DFT results

At the optB88-vdW level, Pb2STe (R-3m) (+0.5% biaxial strain in the (11-20) plane) shows an energy relative to the unstrained cell of 0.405 meV/atom and a mean in-plane stress, positive in tension of 0.397 GPa. According to DFT (PBEsol), a two-dimensional structure of WAsBr (+0.5% in-plane biaxial strain) has an energy relative to the unstrained cell of 0.509 meV/atom and a mean in-plane stress, positive in tension of 0.583 N/m.